Simulation summary

With MACE-MPA-0 (machine-learned potential), we obtain for tetragonal CoCu [P4/mmm] (remark: doubtful: the cell and its end members may not have kept one structure) an enthalpy of mixing ΔH_mix with respect to pure Fm3̄m cobalt and Fm3̄m copper of 176.0 meV atom⁻¹.